Calculated properties

With revTPSS, we obtain for Hf₄Pd [I4/mmm, #139] (same cell size and shape as Ti₄Pd) a density of states within about 0.2 eV of the Fermi energy of 0.773 states/eV per atom. Calculations on LaZnGa [P4/nmm, #129] with optB88-vdW yield a density of states within about 0.2 eV of the Fermi energy of 0.749 states/eV per atom. With PBEsol+SOC, we obtain for Cu₂Ga₂O₅ [R3m, #160] a density of states within about 0.2 eV of the Fermi energy of 0.575 states/eV per atom, a maximum spin magnetic moment on a single atom of 0.579 Bohr magnetons and a magnitude of the largest atomic orbital magnetic moment of 0.088 Bohr magnetons. Calculations on Mg2Sn3S5 [R-3m] with DFT (r2SCAN) yield a density of states within about 0.2 eV of the Fermi energy of 0.046 states/eV per atom. With HISS, we obtain for TaV₂N [C2/m, #12] a density of states within about 0.2 eV of the Fermi energy of 0.295 states/eV per atom and a mean Fermi velocity ⟨vF⟩ of 4.337 10⁵ m/s. With r²SCAN+rVV10, we obtain for LiPtAl2 [Fm-3m] a density of states within about 0.2 eV of the Fermi energy of 0.231 states/eV per atom and a mean Fermi velocity ⟨vF⟩ of 10.36 10⁵ m/s. With hybrid DFT (HSE06), we obtain for Pt₅SiP [P4/mmm, #123] a density of states within about 0.2 eV of the Fermi energy of 0.301 states/eV per atom. With rev-vdW-DF2, we obtain for Sr₂AgAuCo₂Si₄ [C222, #21] a density of states within about 0.2 eV of the Fermi energy of 0.667 states/eV per atom, a near-EF spin polarization of -26.85 % and a maximum spin magnetic moment on a single atom of 1.051 Bohr magnetons.